DFT results

V₂Os₃Si₂ (R3m), 189Os Mössbauer spectrum
functional: r²SCAN
mean IS (rel. to Ir-189 source): -0.29 mm/s